1. ZnCdSn2As3Sb (P1): HSE06 theoretical E_gap 0.32 eV
2. TiRh3 (Pm-3m): PBEsol electronic density of states near the Fermi level (within about 0.4 eV) 0.887 states/eV per atom